2H-AlN, Cd atom occupying an Al lattice site (CdAl) by hybrid DFT (HSE06) (remark: not checked against measurements) => free-to-bound emission linewidth at room temperature (electron capture in charge state 0) 0.54 eV
O-vacancy defect near the interface between HfO2 and Si(001), 0.3 Å into the amorphous HfO2 from interface 1, the upper (001) face of Si against HfO2, total charge +1, reaction: H in the O vacancy → the vacancy + H on a nearby anion by DFT (r2SCAN) (remark: one path at one site in one model; not checked against measurements) => forward barrier height 1.96 eV, reverse energy barrier 2.02 eV, energy of reaction (final minus initial state) -0.06 eV